Relaxed structures from a DFT study of GaEt3 adsorbed on fluorinated rutile TiO2(110), with 5.2 terminal F and 5.2 bridging F per nm²

They can include metastable forms and reference structures, such as a clean host or a free molecule. Learned potentials proposed many of the starting structures, and made any amorphous part.

A slab (C6F12GaH27O72Ti36), relaxed in r2SCAN+rVV10 with the first 54 atoms held:
154
Lattice="10.9719 0 0 3.3121 10.4601 0 0 0 32" pbc="T T F"
H 0.694 0.504 5
H 3.074 2.247 5
H 5.455 3.991 5
H 7.835 5.734 5
H 10.216 7.477 5
H 12.597 9.221 5
H 6.2 1.511 5.433
O 2.484 1.582 5.391
O 4.865 3.325 5.391
H 8.581 3.255 5.433
H 10.962 4.998 5.433
O 7.245 5.068 5.391
H 2.371 6.741 5.433
O 9.626 6.812 5.391
H 4.751 8.485 5.433
O 12.007 8.555 5.391
H 7.132 10.228 5.433
O 3.415 10.299 5.391
O 6.676 0.872 6.001
O 9.057 2.615 6.001
O 11.438 4.358 6.001
O 2.846 6.102 6.001
O 5.227 7.845 6.001
O 7.608 9.588 6.001
Ti 0 0 7.27
Ti 5.486 0 7.27
O 9.032 0.152 7.27
O 4.321 1.591 7.27
Ti 2.381 1.743 7.27
Ti 7.867 1.743 7.27
O 11.413 1.895 7.27
O 6.701 3.335 7.27
Ti 4.761 3.487 7.27
Ti 10.247 3.487 7.27
O 2.821 3.639 7.27
O 9.082 5.078 7.27
Ti 1.656 5.23 7.27
Ti 7.142 5.23 7.27
O 5.202 5.382 7.27
O 11.463 6.821 7.27
Ti 4.037 6.973 7.27
Ti 9.523 6.973 7.27
O 7.583 7.125 7.27
O 2.871 8.565 7.27
Ti 6.417 8.717 7.27
Ti 11.903 8.717 7.27
O 9.963 8.869 7.27
O 5.252 10.308 7.27
O 6.676 0.872 8.538
O 9.057 2.615 8.538
O 11.438 4.358 8.538
O 2.846 6.102 8.538
O 5.227 7.845 8.538
O 7.608 9.588 8.538
O 2.403 1.734 9.299
O 4.793 3.485 9.3
O 7.16 5.218 9.317
O 9.542 6.963 9.317
O 11.924 8.708 9.323
O 3.319 10.44 9.302
Ti 3.621 2.629 10.432
Ti 1.13 0.804 10.493
Ti 6.692 0.862 10.476
O 4.753 1.012 10.543
O 11.01 2.46 10.529
Ti 9.072 2.608 10.479
O 2.419 4.199 10.533
Ti 11.455 4.343 10.479
O 4.795 5.947 10.546
Ti 2.86 6.094 10.476
O 7.175 7.697 10.547
Ti 5.245 7.832 10.476
Ti 10.735 7.84 10.537
O 9.552 9.441 10.546
Ti 7.617 9.584 10.476
O 5.687 9.726 10.543
O 8.622 0.72 10.552
O 7.138 2.751 10.56
Ti 6.056 4.412 10.573
O 9.522 4.491 10.56
Ti 8.395 6.125 10.642
O 11.902 6.231 10.56
O 3.309 7.977 10.564
Ti 13.075 9.551 10.674
O 0.03 0.007 11.848
O 2.4 1.74 11.821
O 4.757 3.462 11.864
O 7.156 5.226 11.86
O 9.537 6.97 11.858
O 11.914 8.709 11.863
O 6.677 0.87 12.527
O 9.097 2.598 12.534
O 11.457 4.331 12.533
O 2.871 6.072 12.527
O 5.247 7.842 12.531
O 7.616 9.585 12.529
Ti 2.397 1.729 13.587
Ti 7.895 1.726 13.708
Ti 4.778 3.485 13.725
Ti 10.254 3.492 13.741
Ti 1.662 5.225 13.711
Ti 4.043 6.98 13.708
Ti 6.45 8.684 13.729
Ti 8.821 10.435 13.708
O 9.037 0.172 13.836
O 6.732 3.299 13.821
O 9.117 5.036 13.837
O 5.193 5.385 13.849
O 11.501 6.784 13.822
O 7.574 7.139 13.834
O 2.913 8.532 13.822
O 9.963 8.892 13.831
O 4.315 1.551 13.9
O 11.452 1.915 13.892
O 2.809 3.624 13.876
Ti 9.545 6.963 13.943
O 5.305 10.303 13.866
Ti 0.033 0.002 13.966
Ti 7.148 5.207 13.973
Ti 11.923 8.71 13.957
F 6.679 0.874 15.045
F 2.857 6.095 15.049
F 9.066 2.599 15.058
F 11.463 4.359 15.069
F 5.237 7.84 15.054
F 7.635 9.575 15.065
F 4.822 3.455 15.742
F 7.155 5.212 15.743
F 9.539 6.972 15.71
F 11.93 8.699 15.724
F 3.342 10.42 15.739
H 2.186 2.462 16.087
H 2.587 0.727 16.186
C 2.593 1.674 16.736
H 2.843 4.747 17.027
H 5.09 5.839 16.975
Ga 4.45 2.151 17.099
H 9.562 10.012 17.155
H 6.918 2.009 17.37
H 3.845 7.016 17.415
H 0.689 1.288 17.706
C 4.367 6.114 17.742
C 3.359 5.033 17.941
C 1.713 1.544 17.982
C 6.097 1.586 17.953
C 6.248 0.071 18.113
F 4.057 3.826 18.382
H 2.081 0.758 18.645
H 1.688 2.473 18.554
H 10.503 10.285 18.608
H 2.646 5.228 18.741
H 4.891 6.337 18.672
H 8.755 10.104 18.715
H 6.117 2.084 18.928

A slab (C6F12GaH27O72Ti36, net moment 2 μB), relaxed in r2SCAN+rVV10 with the first 54 atoms held:
154
Lattice="10.9719 0 0 3.3121 10.4601 0 0 0 32" pbc="T T F"
H 0.694 0.504 5
H 3.074 2.247 5
H 5.455 3.991 5
H 7.835 5.734 5
H 10.216 7.477 5
H 12.597 9.221 5
H 6.2 1.511 5.433
O 2.484 1.582 5.391
O 4.865 3.325 5.391
H 8.581 3.255 5.433
H 10.962 4.998 5.433
O 7.245 5.068 5.391
H 2.371 6.741 5.433
O 9.626 6.812 5.391
H 4.751 8.485 5.433
O 12.007 8.555 5.391
H 7.132 10.228 5.433
O 3.415 10.299 5.391
O 6.676 0.872 6.001
O 9.057 2.615 6.001
O 11.438 4.358 6.001
O 2.846 6.102 6.001
O 5.227 7.845 6.001
O 7.608 9.588 6.001
Ti 0 0 7.27
Ti 5.486 0 7.27
O 9.032 0.152 7.27
O 4.321 1.591 7.27
Ti 2.381 1.743 7.27
Ti 7.867 1.743 7.27
O 11.413 1.895 7.27
O 6.701 3.335 7.27
Ti 4.761 3.487 7.27
Ti 10.247 3.487 7.27
O 2.821 3.639 7.27
O 9.082 5.078 7.27
Ti 1.656 5.23 7.27
Ti 7.142 5.23 7.27
O 5.202 5.382 7.27
O 11.463 6.821 7.27
Ti 4.037 6.973 7.27
Ti 9.523 6.973 7.27
O 7.583 7.125 7.27
O 2.871 8.565 7.27
Ti 6.417 8.717 7.27
Ti 11.903 8.717 7.27
O 9.963 8.869 7.27
O 5.252 10.308 7.27
O 6.676 0.872 8.538
O 9.057 2.615 8.538
O 11.438 4.358 8.538
O 2.846 6.102 8.538
O 5.227 7.845 8.538
O 7.608 9.588 8.538
O 2.404 1.734 9.302
O 4.78 3.476 9.3
O 7.157 5.215 9.304
O 9.545 6.964 9.304
O 11.922 8.705 9.305
O 3.337 10.454 9.301
O 8.624 0.723 10.536
Ti 1.178 0.841 10.518
Ti 6.694 0.861 10.471
O 11.005 2.466 10.535
Ti 3.618 2.627 10.517
Ti 9.07 2.609 10.471
O 2.413 4.208 10.537
Ti 11.455 4.347 10.47
O 4.792 5.951 10.538
Ti 2.861 6.097 10.472
O 7.172 7.695 10.535
Ti 5.244 7.833 10.472
Ti 10.744 7.845 10.533
O 9.554 9.44 10.539
Ti 7.62 9.581 10.472
O 4.758 1.003 10.553
O 7.14 2.746 10.551
Ti 6.026 4.39 10.565
O 9.521 4.489 10.551
Ti 8.382 6.116 10.624
O 11.903 6.232 10.553
O 3.313 7.978 10.55
Ti 13.103 9.573 10.646
O 5.692 9.722 10.552
O 2.394 1.746 11.846
O 4.77 3.472 11.847
O 7.153 5.225 11.846
O 9.532 6.965 11.843
O 11.923 8.715 11.843
O 3.332 10.457 11.84
O 6.706 0.857 12.52
O 9.077 2.6 12.524
O 11.45 4.344 12.52
O 2.871 6.098 12.521
O 5.248 7.828 12.529
O 7.626 9.558 12.52
Ti 5.481 0.016 13.69
Ti 2.386 1.713 13.722
Ti 7.907 1.703 13.708
Ti 10.241 3.507 13.703
Ti 1.698 5.19 13.693
Ti 4.026 7.004 13.713
Ti 6.462 8.665 13.713
O 9.038 0.173 13.818
O 4.354 1.534 13.765
O 11.418 1.904 13.828
O 6.731 3.302 13.815
Ti 4.799 3.495 13.796
O 2.819 3.665 13.784
O 9.114 5.034 13.808
O 5.199 5.377 13.843
O 11.495 6.793 13.806
O 7.573 7.135 13.819
O 2.916 8.531 13.805
O 9.971 8.875 13.815
O 5.291 10.287 13.819
Ti 0.036 0.008 13.936
Ti 9.566 6.974 13.918
Ti 11.901 8.697 13.927
Ti 7.148 5.207 13.951
F 6.692 0.856 15.024
F 9.073 2.607 15.035
F 11.458 4.354 15.028
F 2.85 6.098 15.026
F 5.243 7.838 15.04
F 7.634 9.58 15.027
F 2.46 1.821 15.667
F 4.71 3.335 15.659
F 7.167 5.211 15.713
F 9.528 6.945 15.681
F 11.946 8.712 15.689
F 3.341 10.43 15.706
H 11.071 2.414 16.725
H 5.299 1.004 16.911
H 4.574 5.409 16.937
H 2.102 4.689 16.984
Ga 3.404 2.544 17.258
H 6.681 9.832 17.377
C 2.826 4.355 17.729
H 1.476 0.629 17.839
C 4.63 1.111 17.767
C 11.08 2.365 17.814
C 3.992 5.338 17.856
H 10.143 1.864 18.096
H 3.625 6.341 18.093
H 11.044 3.376 18.22
C 7.346 10.219 18.152
C 1.264 1.584 18.305
H 8.133 9.475 18.297
H 5.248 1.503 18.582
H 2.283 4.286 18.674
H 4.682 5.046 18.651
H 6.774 10.275 19.079
H 1.615 1.717 19.323

A slab (C6F12GaH27O72Ti36, net moment 2 μB), relaxed in r2SCAN+rVV10 with the first 54 atoms held:
154
Lattice="10.9719 0 0 3.3121 10.4601 0 0 0 32" pbc="T T F"
H 0.694 0.504 5
H 3.074 2.247 5
H 5.455 3.991 5
H 7.835 5.734 5
H 10.216 7.477 5
H 12.597 9.221 5
H 6.2 1.511 5.433
O 2.484 1.582 5.391
O 4.865 3.325 5.391
H 8.581 3.255 5.433
H 10.962 4.998 5.433
O 7.245 5.068 5.391
H 2.371 6.741 5.433
O 9.626 6.812 5.391
H 4.751 8.485 5.433
O 12.007 8.555 5.391
H 7.132 10.228 5.433
O 3.415 10.299 5.391
O 6.676 0.872 6.001
O 9.057 2.615 6.001
O 11.438 4.358 6.001
O 2.846 6.102 6.001
O 5.227 7.845 6.001
O 7.608 9.588 6.001
Ti 0 0 7.27
Ti 5.486 0 7.27
O 9.032 0.152 7.27
O 4.321 1.591 7.27
Ti 2.381 1.743 7.27
Ti 7.867 1.743 7.27
O 11.413 1.895 7.27
O 6.701 3.335 7.27
Ti 4.761 3.487 7.27
Ti 10.247 3.487 7.27
O 2.821 3.639 7.27
O 9.082 5.078 7.27
Ti 1.656 5.23 7.27
Ti 7.142 5.23 7.27
O 5.202 5.382 7.27
O 11.463 6.821 7.27
Ti 4.037 6.973 7.27
Ti 9.523 6.973 7.27
O 7.583 7.125 7.27
O 2.871 8.565 7.27
Ti 6.417 8.717 7.27
Ti 11.903 8.717 7.27
O 9.963 8.869 7.27
O 5.252 10.308 7.27
O 6.676 0.872 8.538
O 9.057 2.615 8.538
O 11.438 4.358 8.538
O 2.846 6.102 8.538
O 5.227 7.845 8.538
O 7.608 9.588 8.538
O 2.399 1.732 9.305
O 4.786 3.481 9.3
O 7.164 5.221 9.301
O 9.542 6.963 9.3
O 11.918 8.703 9.304
O 3.334 10.452 9.304
O 8.621 0.723 10.536
Ti 1.223 0.874 10.533
Ti 6.694 0.861 10.472
O 11.003 2.468 10.54
Ti 9.07 2.61 10.472
O 2.414 4.211 10.537
Ti 5.942 4.33 10.511
Ti 11.457 4.348 10.471
O 4.794 5.954 10.537
Ti 2.859 6.097 10.47
Ti 8.386 6.119 10.52
O 7.175 7.695 10.537
Ti 5.245 7.834 10.471
O 9.553 9.439 10.539
Ti 7.622 9.585 10.472
O 4.762 1.005 10.55
Ti 3.582 2.602 10.649
O 7.141 2.749 10.551
O 9.52 4.491 10.551
O 11.901 6.233 10.551
Ti 10.788 7.878 10.569
O 3.311 7.977 10.551
Ti 13.145 9.604 10.621
O 5.692 9.72 10.553
O 2.4 1.742 11.844
O 4.782 3.484 11.839
O 7.156 5.232 11.845
O 9.53 6.959 11.847
O 11.916 8.712 11.846
O 3.323 10.453 11.843
O 6.697 0.858 12.528
O 9.075 2.589 12.521
O 11.466 4.346 12.522
O 2.864 6.089 12.525
O 5.24 7.834 12.522
O 7.63 9.584 12.523
Ti 5.477 0.029 13.709
Ti 7.91 1.695 13.711
Ti 10.244 3.502 13.692
Ti 1.697 5.189 13.71
Ti 7.147 5.203 13.714
Ti 4.029 6.996 13.7
Ti 6.46 8.677 13.699
O 9.023 0.164 13.817
O 4.364 1.557 13.805
O 11.419 1.904 13.815
O 6.739 3.314 13.817
O 2.827 3.661 13.816
O 9.116 5.026 13.773
O 5.207 5.391 13.823
O 11.49 6.79 13.82
Ti 9.562 6.981 13.811
O 7.577 7.151 13.785
O 2.903 8.522 13.807
O 9.962 8.868 13.835
O 5.285 10.281 13.811
Ti 0.042 0.004 13.916
Ti 2.382 1.722 13.928
Ti 4.798 3.495 13.931
Ti 11.91 8.697 13.949
F 6.692 0.867 15.038
F 9.08 2.608 15.028
F 11.454 4.344 15.027
F 2.864 6.095 15.035
F 5.244 7.837 15.03
F 7.619 9.583 15.029
F 2.419 1.745 15.691
F 4.789 3.458 15.702
F 7.211 5.3 15.666
F 9.46 6.851 15.665
F 11.93 8.703 15.71
F 3.316 10.433 15.68
H 4.834 5.884 16.781
H 10.054 4.552 16.924
H 6.561 8.022 17.183
Ga 8.103 6.012 17.274
H 8.253 8.481 17.262
H 8.21 2.836 17.413
C 7.5 7.824 17.703
H 6.259 4.059 17.791
C 9.389 4.633 17.786
C 4.846 5.756 17.864
H 3.932 5.195 18.105
C 8.854 3.26 18.184
H 9.674 2.554 18.337
C 6.032 4.988 18.301
H 4.769 6.732 18.343
H 9.996 5.057 18.593
H 8.278 3.299 19.11
C 7.368 8.094 19.201
H 6.397 5.085 19.319
H 7.097 9.137 19.385
H 6.599 7.475 19.667
H 8.304 7.906 19.732

A slab (C6F12GaH27O72Ti36, net moment 2 μB), relaxed in r2SCAN+rVV10 with the first 54 atoms held:
154
Lattice="10.9719 0 0 3.3121 10.4601 0 0 0 32" pbc="T T F"
H 0.694 0.504 5
H 3.074 2.247 5
H 5.455 3.991 5
H 7.835 5.734 5
H 10.216 7.477 5
H 12.597 9.221 5
H 6.2 1.511 5.433
O 2.484 1.582 5.391
O 4.865 3.325 5.391
H 8.581 3.255 5.433
H 10.962 4.998 5.433
O 7.245 5.068 5.391
H 2.371 6.741 5.433
O 9.626 6.812 5.391
H 4.751 8.485 5.433
O 12.007 8.555 5.391
H 7.132 10.228 5.433
O 3.415 10.299 5.391
O 6.676 0.872 6.001
O 9.057 2.615 6.001
O 11.438 4.358 6.001
O 2.846 6.102 6.001
O 5.227 7.845 6.001
O 7.608 9.588 6.001
Ti 0 0 7.27
Ti 5.486 0 7.27
O 9.032 0.152 7.27
O 4.321 1.591 7.27
Ti 2.381 1.743 7.27
Ti 7.867 1.743 7.27
O 11.413 1.895 7.27
O 6.701 3.335 7.27
Ti 4.761 3.487 7.27
Ti 10.247 3.487 7.27
O 2.821 3.639 7.27
O 9.082 5.078 7.27
Ti 1.656 5.23 7.27
Ti 7.142 5.23 7.27
O 5.202 5.382 7.27
O 11.463 6.821 7.27
Ti 4.037 6.973 7.27
Ti 9.523 6.973 7.27
O 7.583 7.125 7.27
O 2.871 8.565 7.27
Ti 6.417 8.717 7.27
Ti 11.903 8.717 7.27
O 9.963 8.869 7.27
O 5.252 10.308 7.27
O 6.676 0.872 8.538
O 9.057 2.615 8.538
O 11.438 4.358 8.538
O 2.846 6.102 8.538
O 5.227 7.845 8.538
O 7.608 9.588 8.538
O 2.404 1.741 9.31
O 4.782 3.477 9.318
O 7.16 5.222 9.311
O 9.542 6.962 9.318
O 11.916 8.706 9.31
O 3.329 10.453 9.307
O 8.626 0.722 10.544
Ti 1.252 0.897 10.486
Ti 6.684 0.862 10.458
O 11.002 2.462 10.544
Ti 9.072 2.603 10.463
O 2.413 4.209 10.547
Ti 5.945 4.331 10.51
Ti 11.453 4.355 10.456
O 4.797 5.954 10.545
Ti 2.863 6.092 10.468
Ti 8.381 6.115 10.51
O 7.171 7.692 10.546
Ti 5.238 7.84 10.47
O 3.307 7.983 10.547
O 9.553 9.438 10.548
Ti 13.067 9.549 10.488
Ti 7.62 9.577 10.468
O 5.686 9.725 10.546
O 4.756 1.007 10.56
O 7.139 2.749 10.557
O 9.518 4.491 10.556
O 11.9 6.238 10.56
Ti 3.596 2.614 10.69
Ti 10.725 7.835 10.694
O 3.331 10.451 11.849
O 2.385 1.728 11.853
O 4.776 3.493 11.857
O 7.165 5.213 11.864
O 9.526 6.971 11.856
O 11.928 8.721 11.853
O 6.687 0.853 12.523
O 9.073 2.6 12.545
O 11.461 4.352 12.518
O 2.873 6.105 12.53
O 5.235 7.847 12.53
O 7.609 9.576 12.532
Ti 3.327 10.458 13.645
Ti 7.851 1.718 13.677
Ti 10.286 3.501 13.671
Ti 1.692 5.232 13.72
Ti 7.157 5.222 13.717
Ti 4.06 6.967 13.722
Ti 6.433 8.696 13.719
Ti 8.8 10.43 13.728
O 4.348 1.558 13.849
O 11.388 1.905 13.844
O 6.72 3.282 13.817
O 2.811 3.656 13.814
O 9.139 5.051 13.808
O 5.224 5.411 13.846
O 11.501 6.795 13.842
O 7.564 7.124 13.847
O 9.959 8.89 13.823
O 9.049 0.186 13.855
Ti 4.774 3.477 13.947
O 2.912 8.552 13.867
O 5.26 10.273 13.876
Ti 2.39 1.738 13.954
Ti 9.545 6.963 13.951
Ti 11.924 8.719 13.968
F 6.704 0.847 15.039
F 11.464 4.34 15.03
F 9.008 2.685 15.126
F 2.868 6.094 15.059
F 5.244 7.834 15.068
F 7.614 9.575 15.063
F 2.367 1.764 15.732
F 4.73 3.533 15.717
F 7.317 5.023 15.72
F 9.513 6.998 15.721
F 11.896 8.725 15.738
F 10.91 0.084 15.863
H 5.043 9.832 16.502
H 6.231 2.166 16.877
Ga 8.207 3.773 16.887
H 10.32 5.194 16.92
H 3.289 8.077 16.898
H 11.137 2.775 17.038
C 4.085 10.069 16.956
H 0.873 0.479 17.602
C 6.865 2.59 17.648
C 9.875 4.47 17.597
C 3.409 8.902 17.598
C 10.842 3.33 17.931
H 13.401 9.177 17.987
H 7.397 1.762 18.127
H 5.461 4.166 18.186
H 11.761 3.711 18.384
H 4.034 8.562 18.427
H 9.604 5.021 18.505
H 10.403 2.617 18.635
C 6.022 3.364 18.669
H 5.295 2.706 19.15
H 6.631 3.807 19.462
